[HSE06 ΔSCF on r2SCAN+rVV10 geometries] AlN(10-10), with one OH on each top Al and one H on each top N, Al atom (bonded to 2 C and Cl, and to O of the surface) of intact adsorbed AlMe2Cl, coverage 1.08 per nm² (remark: its lab check passed, but had no case like this; the surface is metastable, as it has a lower form): Al 2p3/2 BE shift from the substrate signal = -0.41 eV
[r2SCAN ΔSCF on r2SCAN+rVV10 geometries] pristine (1-102) facet of α-phase Al2O3, surface Al atom (bonded to 5 O, and to O of the adsorbate; 0.2 Å below the adsorbate-free surface's top heavy atom; one of 2 alike) beside reacted acetic acid (split into C2H3O2 (on Al) and H (on O)), adsorbate coverage of 0.82 per nm² (remark: other products may be lower): Al 2p3/2 BE shift from the substrate signal = 0.15 eV, Al 2p3/2 initial-state shift vs. the substrate line = -0.06 eV, ΔBE_final(Al 2p3/2) vs. substrate peak = 0.21 eV